Calculated properties

a-In-Zn-O (cation ratio In:Zn = 1:3), O atom (bonded to 2 In and 2 Zn; 2.59 Å from the defect) at an O vacancy holding one H (charge -1; as H on metal; the missing O was bonded to 1 In and 3 Zn; nearest metals In at 1.5 Å, Zn at 1.8 Å, Zn at 1.9 Å, Zn at 2.2 Å and In at 3.3 Å) by HSE06 on r²SCAN geometries (remark: such values missed their lab check; a learned potential made the glass; it may ionize in a larger cell; metals trap two of the electrons, and in HSE06 such forms are almost never as stable as charge +1; the sign means little, as η is near 1) -> quadrupole coupling C_Q of ¹⁷O -2.00 MHz
gaseous Mg(EtCp)F, name: (ethylcyclopentadienyl)fluoromagnesium by binary-encounter-Bethe (BEB) theory on Hartree-Fock orbitals with an ωB97M-V threshold (remark: this method missed its lab check) -> peak total electron-impact ionization cross section 18.2 Å²
silicon–oxygen bond rupture by HF₂⁻ together with NH₄⁺ in water for the Si(CH₃)₂(OH)–OSi(OH)₃ cluster representing a low-k organosilicate, associative reaction path, 1 M etchant as a preformed complex, 3 added explicit waters by ωB97M-V/C-PCM//B3LYP-D4 (remark: this method missed its lab check) -> Gibbs energy barrier at 25 °C (largest rise from the reactants or any minimum reached first) 71.0 kJ/mol, log10 of the Eyring rate per bond in s⁻¹ (25 °C, 1 mol/L of preassociated etchant) 0.3
unmodified ZrN (100) surface, ordered monolayer of the carboxylic acid C19H38O2 (R-COOH → RCOO* + ½ H2, R = octadecyl), 3.82 molecules/nm², 2 per cell by r²SCAN+rVV10 on rev-vdW-DF2 geometries (remark: not checked against measurements) -> reaction energy per molecule (from the uncoated surface and the gas, negative if favourable) -4.64 eV, work function of the uncoated surface 2.28 eV